Calculated properties

| Compound | Space group | System | experimental value | Theory | Calculated bandgap energy [eV] |
|---|---|---|---|---|---|
| TaNbO5 | Pm | under uniaxial strain of -1.5% in the [100] direction | - | GW (G0W0 from PBE) | 2.93 |
| wurtzite CdS | - | - | band gap 2.42 eV (hexagonal) | GW (G0W0 from PBE) | 2.25 |
| LaBiAl2O6 | I-42m | - | - | PBE0@PBE | 4.55 |
| MoS2 | - | sheet | - | LDA (VWN) | 1.81 |
| YZnIn | Imma | - | - | PBE | 0.00 |
| ordered Ge0.2Sn0.8C | R3m | - | - | PBEsol | 0.00 |
| HfNbSiO6 | Imm2 | - | - | PBEsol | 0.00 |
| W4S5Te3 | Cm | -3.6% biaxial strain in the (100) plane | - | PBE0+D3(BJ)-ATM | 1.08 |